[ωB97M-V//ωB97X-D3(BJ)] reactant complex (RC) of the silylation RuF5(g) + Si2H6(g) → Ru(SiH3)F4(g) + SiH3F(g), multiplicity = 4 (remark: not checked against measurements): ΔH_298 with respect to the isolated reactants = -82.1 kJ mol⁻¹
[PW6B95-D3(BJ)//ωB97X-D3(BJ)] the reactant complex of the gas-phase protolysis Ir(MeCp)(cod) + HCOOH → Ir(HCOO)(cod) + MeCpH, singlet; MeCpH: 1-methylcyclopentadiene, cod: 1,5-cyclooctadiene (remark: not checked against measurements): ΔH_298 with respect to the isolated reactants = -35.6 kJ mol⁻¹
[r²SCAN-D4//ωB97X-D3(BJ)] precursor complex for the gas-phase TaBr5 + SiCl2 → Ta(SiBrCl2)Br4 insertion, singlet state (remark: not checked against measurements): ΔH_298 with respect to the isolated reactants = -70.3 kJ mol⁻¹
[ωB97M-V//ωB97X-D3(BJ)] reactant complex of the gas-phase reaction Ru(cyclo[CHCHCHCHN])(EtCp) + Si(OH)(NH2)3 → Ru(cyclo[CHCHCHCHN])(OSi(NH2)3) + EtCpH, singlet; second reactant: a molecular model of a silanol on nitride; surface modeled: silicon nitride; EtCpH: 1-ethylcyclopentadiene (remark: not checked against measurements): ΔH_298 with respect to the isolated reactants = -38.5 kJ mol⁻¹
[r²SCAN-D4//ωB97X-D3(BJ)] intermediate of the gas-phase ligand exchange Sc(MeCp)3 + AlH3 → ScH(MeCp)2 + AlH2(MeCp), singlet, both breaking and forming bonds present (remark: not checked against measurements): ΔH_298 with respect to the isolated reactants = -142.0 kJ mol⁻¹
[r²SCAN-D4//ωB97X-D3(BJ)] product complex of the gas-phase reaction Al(CH3CH(CH3)O)(CH3)2 + SiCl(OSiH3)3 → Al(CH3)2Cl + Si(OSiH3)3(OCH(CH3)2), singlet; second reactant: a molecular model of a chloride; surface modeled: silica (remark: not checked against measurements): ΔH_298 with respect to the isolated reactants = -145.8 kJ mol⁻¹
[PBE0-D3(BJ)//ωB97X-D3(BJ)] the reactant complex of the gas-phase reaction MoO2Br2 + SiH(NH2)3 → MoH(O)(OSi(NH2)3)Br2, singlet; second reactant: a molecular model of a hydride on nitride; surface modeled: silicon nitride (remark: not checked against measurements): ΔH_298 with respect to the isolated reactants = -67.5 kJ mol⁻¹
[PBE0-D3(BJ)//ωB97X-D3(BJ)] the product complex of the gas-phase reaction CoCp2 + SiH(NH2)3 → CoHCp + Si(NH2)3(cyclo[CHCHCHCHCH]), doublet; second reactant: a molecular model of a hydride on nitride; surface modeled: silicon nitride (remark: not checked against measurements): ΔH_298 with respect to the isolated reactants = 48.3 kJ mol⁻¹
[ωB97M-V//ωB97X-D3(BJ)] an intermediate of the gas-phase oxidative addition Ni(PF3)3 + H2 → NiH2(PF3)3, singlet, with both the old and the new bonds (remark: not checked against measurements): ΔH_298 with respect to the isolated reactants = -50.6 kJ mol⁻¹
[PW6B95-D3(BJ)//ωB97X-D3(BJ)] the reactant complex of the gas-phase reaction Al(CH3CH(CH3)O)(CH3)2 + Si(O)(OSiH3)3 → Al(CH3C(CH3)O)(CH3)2 + Si(OH)(OSiH3)3, doublet; second reactant: a molecular model of a non-bridging oxygen, which is an Si-O radical; surface modeled: silica (remark: not checked against measurements): ΔH_298 with respect to the isolated reactants = -286.7 kJ mol⁻¹
[r²SCAN-D4//ωB97X-D3(BJ)] the reactant complex of the gas-phase ligand exchange SiHCl3 + Al(N(CH3)2)3 → SiHCl2N(CH3)2 + Al(N(CH3)2)2Cl, singlet (remark: not checked against measurements): ΔH_298 with respect to the isolated reactants = -32.6 kJ mol⁻¹
[r²SCAN-D4//ωB97X-D3(BJ)] product complex of the gas-phase reaction Ru(C6H6)(chd) + Si(O)(OSiH3)3 → Ru(cyclo[CH2CHCHCHCHCH])(C6H6) + Si(OH)(OSiH3)3, doublet; second reactant: a molecular model of a non-bridging oxygen, which is an Si-O radical; surface modeled: silica; chd: 1,3-cyclohexadiene (remark: not checked against measurements): ΔH_298 with respect to the isolated reactants = -190.6 kJ mol⁻¹